DFT-PBEsol run on SrCd₂Ga₂ (space group I4/mmm, No. 139), r2SCAN structure finished: mean Fermi velocity = 9.39 ×10⁵ m/s
transition-state theory on ωB97M(2)//PBE0-D3(BJ) run on gas-phase reaction ZnMe(OEt) → ZnMe(OH) + C2H4 (remark: not checked against measurements) finished: log10 of the high-pressure rate constant in s⁻¹ (200 °C) = -14.9, log10 of the high-pressure rate constant in s⁻¹ (300 °C) = -9.9, log10 of the high-pressure rate constant in s⁻¹ (400 °C) = -6.4
DFT-r2SCAN run on amorphous Ga-Zn oxide (Ga:Zn = 2:1), Zn atom (bonded to 4 O; 3.58 Å from the defect) at an O vacancy holding one H (charge -1; as H on metal; the missing O was bonded to 2 Ga and 1 Zn; nearest metals Ga at 1.3 Å, Ga at 2.0 Å, Zn at 2.1 Å, Ga at 3.1 Å and Ga at 3.3 Å) (remark: not checked against measurements; a learned potential made the glass; metals trap two of the electrons, and in HSE06 such forms are almost never as stable as charge +1; without the cell's charged background, about 0.2 eV higher per unit of positive charge; with the core hole its sign may differ) finished: initial-state Zn 1s binding-energy shift (relative to its element's mean in the defect-free film) = -0.32 eV, initial-state Zn 1s binding-energy shift (relative to the same atom without the defect) = 0.17 eV
r²SCAN+rVV10//rev-vdW-DF2 run on NiSi (space group Pnma, No. 62), (011) surface, outer planes as cut: Ni2/Si2/Si2/Ni2 at depths of 0.0/0.8/1.7/2.5 Å, axes: 5.2 × 3.4 × 5.6 Å (remark: not checked against measurements) finished: surface energy = 2.89 J/m2
transition-state theory on HSE06-D3(BJ)//r²SCAN+rVV10 run on a-SiO₂ slab with 4.1 surface OH per nm², reaction O-H* + Ir(acac)3 → O-Ir(acac)2* + Hacac (Ir(acac)3 = tris(acetylacetonato)iridium) at a full inhibitor layer of (dimethylamino)trimethylsilane (bound by SiMe3(NMe2) + H* → SiC3H9* + C2H7N; 2.8 per nm²), 1.45 nm² cell, gas at 10 Pa (remark: not checked against measurements; crowded by its periodic images; from a constrained structure, not a true saddle; one patch of a glass that a learned potential made; the final products' energy is unknown; the slab has a lower form; with estimated vibrations) finished: log10 of the net rate per site in s⁻¹, ignoring competing reactions (150 °C) = -53.3, log10 of the net rate per site in s⁻¹, ignoring competing reactions (250 °C) = -44.0, log10 of the net rate per site in s⁻¹, ignoring competing reactions (350 °C) = -37.7
rev-vdW-DF2 run on hydroxylated α-Al2O3(0001), with 15.3 bridging OH per nm², band of the O-H stretch of hydrogen-bonded OH bonded to two Al (one mode per cell) at the reacting site before the step O-H* + O-HfCl3* → (O)2HfCl2* + HCl (earlier: HfCl4 binds at O-H and loses Cl as HCl), 1.4 nm² cell finished: mean length of the stretching bonds = 0.985 Å
r²SCAN+rVV10 run on a vacancy of Se in free-standing monolayer WSe2 (2H) under 4% biaxial tension (remark: not checked against measurements) finished: formation energy when neutral (from solid Se) = 3.63 eV, formation energy when neutral (W-rich) = 2.89 eV, formation energy when neutral (Se-rich) = 3.63 eV
r²SCAN+rVV10 run on monoclinic (P21/c) HfO2 with Gd on 12.5% of the cation sites and compensating vacancies on 3.12% of the O sites, clamped to the polar phase's (001) plane at +2% biaxial strain, in its own lowest orientation, one quasi-random Hf28Gd4O62 cell finished: mean Bader charge of Gd = 2.20 e, mean Bader charge of Hf = 2.71 e, mean Bader charge of O = -1.37 e